Simulation summary

tetragonal Na4Cd2CS2 in #123 by GGA-PBEsol → N(E) within ~0.2 eV of EF 0.396 states/eV per atom
tetragonal ZrRuPtSi2 in #119 by PET-OMat-S (machine-learned potential) (remark: without LO-TO splitting) → highest-frequency Γ mode without LO–TO splitting 532 cm-1
monoclinic Ta3VO8 in #10, -2% (001) biaxial strain by GGA-PBE → total magnetic moment per atom 0.2 μB/atom
AlBN2 in P-6m2, at 1 GPa by MACE-MPA-0+D3(BJ) (machine-learned potential) → wavenumber of the lowest-lying optical phonon at the Brillouin zone centre (negative if imaginary) -290.2 cm-1
orthorhombic YSc3InN5 in #44, at 10 GPa by GGA-PBE → volume 12 Å3/atom
tetragonal CsTlGe2Cl6 in #123 by GGA-PBEsol → calculated density 4.170 g/cm3, mean nearest-neighbour distance 2.787 angstrom, lattice constant a 5.164 angstrom, c 10.38 angstrom, avg. NN distance at the Tl site (12 neighbors) 3.610 angstrom
tetragonal LuTaS4 in #115 by SevenNet-0 (machine-learned potential) → bulk modulus B0 111 GPa
orthorhombic Cd2ZnTe3 in #44, -3% (010) biaxial strain by GGA-PBEsol (remark: without LO-TO splitting) → highest-frequency Γ mode without LO–TO splitting 185 cm-1